Computed values

chalcopyrite zinc germanium diphosphide (I4̄2d, #122) by AMSET without the carriers' screening of phonons (r²SCAN's bands fitted to HSE06's, with spin-orbit coupling) -> AMSET-calculated mobility at 300 K for a hole concentration of 10¹⁹ cm⁻³ 123 cm² V⁻¹ s⁻¹